DD-r²SCAN run on β-Ga2O3, C_O-V_O pair, O sites: CN = 4 to Ga, d_avg = 2.01 Å, and CN = 3 to Ga, d_avg = 1.87 Å, M = 1 μB (q = -1), 0 μB (q = -2), metastable at q = -1 (remark: one charge is never the lowest (negative U)) finished: (-1/-2) charge transition level above the VBM = 3.92 eV, (-1/-2) charge transition level below the CBM = 1.62 eV
r²SCAN+rVV10 with HSE06 band edges run on GaAlSb2 in P-4m2, W_i, ordered alloy (remark: a lower state may be missing; spin-orbit coupling matters here, and is left out; less sure for a partly filled d or f shell) finished: (+1/0) charge transition level above the VBM = 0.52 eV, (+1/0) charge transition level below the CBM = 0.58 eV
DFT (r2SCAN) run on monoclinic HfO2 in P2_1/c, Ta_Hf-N_i pair, most stable configuration of each charge state (remark: the pair may not be bound; not checked against measurements) finished: (+3/+2) charge transition level above the VBM = 0.98 eV, pressure dependence of the (+3/+2) level above EV, d(ET − EV)/dP = -15 meV/GPa, d(EC − ET)/dp, +3/+2 level = 21 meV/GPa
r²SCAN with HSE06 band edges + a polaron self-interaction correction run on HfSiO4 in I4_1/amd, K_Si (remark: a charge may not be stable; the host's gap may be too narrow; the carriers probably lie mostly on the host's atoms) finished: (-2/-3) charge transition level above the VBM = 3.46 eV, (-2/-3) charge transition level below the CBM = 3.78 eV
DFT (r2SCAN) run on α-Al2O3 in R-3c, Zn_Al-V_Al pair, most stable configuration of each charge state (remark: the pair may not be bound; its two charges lie on unlike sites or axes; not checked against measurements) finished: (-2/-3) charge transition level above the VBM = 1.34 eV, pressure dependence of the (-2/-3) level above EV, d(ET − EV)/dP = 15 meV/GPa, d(EC − ET)/dp, -2/-3 level = 35 meV/GPa
G0W0 from r²SCAN + r²SCAN relaxation energies run on luzonite Ga3AlAs4 in P-43m, interstitial B, an ordered alloy (remark: a lower state may be missing; a charge may not be stable; not converged with the cell's size; not checked against measurements) finished: (+1/0) charge transition level above the VBM = 1.32 eV, (0/-1) charge transition level above the VBM = 1.25 eV
r²SCAN with HSE06 band edges run on GaAl7N8 in Cm, C_Al, ordered alloy, Wyckoff position 4b, coordinated by 4 N at an average distance of 1.89 Å (remark: a charge may not be stable; an unsure finite-size correction; the host's gap may be too narrow; this method missed its lab check) finished: (-2/-3) charge transition level above the VBM = 5.11 eV, (-2/-3) charge transition level below the CBM = 0.12 eV
HSEsol run on rutile SnO2, Zn_Sn-V_O pair, most stable configuration of each charge state (remark: not checked against measurements) finished: (+2/+1) charge transition level above the VBM = 0.62 eV, pressure dependence of the (+2/+1) level above EV, d(ET − EV)/dP = -2 meV/GPa, d(EC − ET)/dp, +2/+1 level = 56 meV/GPa
HSE06 on r²SCAN geometries run on excess Au atom in non-crystalline Al2O3, most stable site in each amorphous cell, cell-averaged (remark: not checked against measurements; a learned potential made the glass) finished: (+3/+2) charge transition level above the VBM = 0.97 eV, (+2/+1) charge transition level above the VBM = 0.97 eV, (+1/-1) charge transition level above the VBM = 3.19 eV
DFT (r2SCAN) run on wurtzite AlN, Mg_Al-V_Al pair, μ_tot(q = +2) = 2 μB, μ_tot(q = +1) = 1 μB, q = +1 in a metastable atomic configuration (remark: the same atoms are lower as another defect; one charge is never the lowest (negative U); this method missed its lab check) finished: (+2/+1) charge transition level above the VBM = 0.28 eV, (+2/+1) charge transition level below the CBM = 4.63 eV
DD-PBE0 on r²SCAN geometries run on excess Ir atom in non-crystalline Na2Si2O5, most stable site in each amorphous cell, cell-averaged (remark: not checked against measurements; a learned potential made the glass) finished: (+1/0) charge transition level above the VBM = 5.35 eV, (0/-1) charge transition level above the VBM = 5.55 eV
r²SCAN+rVV10 on r²SCAN geometries run on excess Ni atom in non-crystalline Hf2Si2O5N2, most stable site in each amorphous cell, cell-averaged (remark: not checked against measurements; a learned potential made the glass) finished: (+2/+1) charge transition level above the VBM = 1.59 eV, (+1/0) charge transition level above the VBM = 1.71 eV, (0/-1) charge transition level above the VBM = 2.92 eV
r²SCAN+rVV10 with HSE06 band edges run on 1T-HfS2, Bi_S (remark: spin-orbit coupling matters here, and is left out; a charge may not be stable; this method missed its lab check) finished: (+4/+3) charge transition level above the VBM = 0.44 eV, (+4/+3) charge transition level below the CBM = 1.41 eV, (+1/0) charge transition level above the VBM = 1.25 eV, (+1/0) charge transition level below the CBM = 0.60 eV, (0/-1) charge transition level above the VBM = 1.33 eV, (0/-1) charge transition level below the CBM = 0.52 eV
DD-r²SCAN run on 4H-SiC, B_Si-Be_Si pair, most stable configuration of each charge state (remark: not checked against measurements) finished: (0/-1) charge transition level above the VBM = 0.45 eV, pressure dependence of the (0/-1) level above EV, d(ET − EV)/dP = 0 meV/GPa, d(EC − ET)/dp, 0/-1 level = 3 meV/GPa
r²SCAN with HSE06 band edges run on rhombohedral YOF in R-3m, Pd_Y (remark: less sure for a partly filled d or f shell; the host's gap may be too narrow) finished: (-1/-2) charge transition level above the VBM = 4.13 eV, (-1/-2) charge transition level below the CBM = 2.51 eV, (-2/-3) charge transition level above the VBM = 5.02 eV, (-2/-3) charge transition level below the CBM = 1.62 eV
DD-RSH-CAM run on InAlP2 in P-4m2, Bi_P (remark: not converged with the cell's size; spin-orbit coupling matters here, and is left out) finished: (+1/0) charge transition level above the VBM = 0.31 eV, (+1/0) charge transition level below the CBM = 2.06 eV
r²SCAN with HSE06 band edges run on InAl3P4 in P-43m, Sn_P, ordered alloy (remark: a charge may not be stable; the host's gap may be too narrow; this method missed its lab check) finished: (+2/+1) charge transition level above the VBM = 0.23 eV, (+2/+1) charge transition level below the CBM = 2.17 eV
DD-RSH-CAM run on HfZrO4 in P-1, Zn_Hf, ordered alloy finished: (0/-2) charge transition level above the VBM = 2.07 eV, (0/-2) charge transition level below the CBM = 4.46 eV
HSE06 + a hydrogenic model with r²SCAN's band mass run on Ge4Se3S in P-1, Br on S's site, an ordered alloy (remark: this method missed its lab check) finished: (+1/0) charge transition level above the VBM = 1.45 eV, (+1/0) charge transition level below the CBM = 0.01 eV
DD-r²SCAN run on bixbyite In2O3 in Ia-3, Tc on In's site, on the In site with 6 O neighbours at a mean 2.19 Å, net spin 1 μB at charge +3 and 2 μB at charge +2 finished: (+3/+2) charge transition level above the VBM = 1.05 eV, (+3/+2) charge transition level below the CBM = 2.47 eV
DD-RSH-CAM run on Al7BN8 in Cm, W_i, ordered alloy (remark: a lower state may be missing; spin-orbit coupling matters here, and is left out; less sure for a partly filled d or f shell; this method missed its lab check) finished: (+2/+1) charge transition level above the VBM = 2.30 eV, (+2/+1) charge transition level below the CBM = 3.59 eV, (+1/0) charge transition level above the VBM = 2.87 eV, (+1/0) charge transition level below the CBM = 3.02 eV
hybrid DFT (HSE06) run on diamond cubic Si, Bi_Si-C_i pair, spin-polarized, total moment 1 μB at charge state 0 and 0 μB at charge state -1 finished: (0/-1) charge transition level above the VBM = 0.79 eV, (0/-1) charge transition level below the CBM = 0.35 eV
r²SCAN with HSE06 band edges run on MgZn7Se8 in F-43m, Ta_i, ordered alloy (remark: a lower state may be missing; spin-orbit coupling matters here, and is left out; less sure for a partly filled d or f shell; an unsure finite-size correction; the host's gap may be too narrow) finished: (+3/+2) charge transition level above the VBM = 0.46 eV, (+3/+2) charge transition level below the CBM = 2.04 eV
HISS run on α-quartz SiO2 in P3221, Ag on Si's site, net spin 0 μB at charge -1 and 1 μB at charge -2 (remark: this method missed its lab check) finished: (-1/-2) charge transition level above the VBM = 5.13 eV, (-1/-2) charge transition level below the CBM = 3.84 eV